PtPd2Sr4 (R-3m, #166) | r2SCAN | g(EF): 0.41 per eV per atom
Cu5Si (Cm, #8) | r2SCAN | g(EF): 0.30 per eV per atom
Al5Ag6 (P-1, #2) | r2SCAN | g(EF): 0.26 per eV per atom
Y3La5Se8 (R-3m, #166) | r²SCAN+rVV10 | g(EF): 0.53 per eV per atom
Mn2SrGe2 (I4/mmm, #139) | r2SCAN | g(EF): 0.18 per eV per atom
Al8Ir4Fe3 (Pm-3m, #221) | r2SCAN | g(EF): 0.34 per eV per atom
Bi5Zn2Sr5 (C2/m, #12) | r²SCAN+rVV10 | g(EF): 0.28 per eV per atom
IrRu5Sc6 (Immm, #71) | r2SCAN | g(EF): 0.62 per eV per atom
Rh2PdSe4 (C2/m, #12) | r2SCAN | g(EF): 0.52 per eV per atom
Co4Si (P-1, #2) | r2SCAN | g(EF): 0.73 per eV per atom
Zn5Pt2Ca (Immm, #71) | r2SCAN | g(EF): 0.37 per eV per atom
Ti3Co4Ga (R-3m) | r2SCAN | g(EF): 0.28 per eV per atom
Pt5PdZr2 (Pbam, #55) | r2SCAN | g(EF): 0.13 per eV per atom
Sn12Ca3Sr (P4/mmm, #123) | r2SCAN | g(EF): 0.25 per eV per atom
Ga3Pd4MgY2 (P-4m2, #115) | r2SCAN | g(EF): 0.51 per eV per atom
Ta2NbGe (Cmcm) | r2SCAN | g(EF): 0.46 per eV per atom